DFT results

| Crystal | Theory | Electron effective mass m* [mₑ] |
|---|---|---|
| hexagonal mercuric oxide | r2SCAN+D3(BJ) | 2.16 |